First-principles data

Within rev-vdW-DF2, CoH(PF3)4 adsorbed on Co/Si-terminated CoSi(100) precovered with 2.6 PF3 per nm² (1.56 nm² cell) is found to have a longest Co-P bond length in the adsorbate of 2.08 Å, a longest F-P bond length in the adsorbate of 1.59 Å and an intra-adsorbate Co–H bond length of 1.51 Å.